Q: What does MS-PBEl give for BaAu2GaGe (I-4m2)?
A: The E_form is -0.60 eV atom⁻¹.

Task: estimate the HSE06 result for Mo5WN3 (P3m1, #156).
Answer: E_form -0.19 eV atom⁻¹

Task: estimate the HSE06 result for PtV2 (Fmmm, #69).
Answer: E_form -0.42 eV atom⁻¹

Q: What does PBEsol give for Be2SeTe (I-42d, #122)?
A: The E_form is -0.56 eV atom⁻¹.

Task: estimate the SCAN result for Cu3PSe4 (I-42m) (remark: doubtful: it includes the strain energy of another functional's geometry).
Answer: E_form -0.17 eV atom⁻¹

Task: estimate the r2SCAN+rVV10 result for PtSnHfS6 (P312, #149).
Answer: E_form -0.93 eV atom⁻¹

Q: What does PBEsol give for HfRuCoAl (F-43m)?
A: The E_form is -0.67 eV atom⁻¹.

Task: estimate the r2SCAN+rVV10 result for Sn2Pb3Se2Te3 (R3m).
Answer: E_form -0.47 eV atom⁻¹

Task: estimate the PBEsol result for thortveitite-type chromium(II) pyrophosphate (remark: not the ground state).
Answer: E_form -1.93 eV atom⁻¹

Task: estimate the PBEsol result for AlYLaIn (F-43m, #216).
Answer: E_form -0.45 eV atom⁻¹

Task: estimate the r2SCAN result for Ta2K3AsO9 (P-3m1, #164).
Answer: E_form -2.43 eV atom⁻¹

Q: What does PET-MAD-S 1.6 (machine-learned potential) give for CdZn4S2Te3 (Cm, #8)?
A: The E_form is -0.71 eV atom⁻¹.